Simulation summary

[r²SCAN+rVV10] Si0.5Ge0.5(100)-(2×1), with one H on each dimer atom, after replacing 0.8 H per nm² by I, 1.23 nm² cell (remark: from a provisional projection; one random arrangement of the alloy): mean ICOHP for I-Ge pairs where the added I binds to 1 Ge = -4.86 eV, avg. I-Ge bond order from ICOBI, added I on 1 Ge = 0.91